[GGA-PBEsol] V3AlN [Cmcm]: E_form = -0.74 eV per atom
[GGA-PBEsol] ZrHfSiGe [Pmmm]: E_form = -0.59 eV per atom
[r2SCAN meta-GGA] CaTaNbRu3 [I4/mmm] (remark: doubtful: it includes the strain energy of another functional's geometry): E_form = -0.28 eV per atom
[PET-MAD-S 1.6 (machine-learned potential)] Hf2Ga2C [R-3m]: E_form = -0.66 eV per atom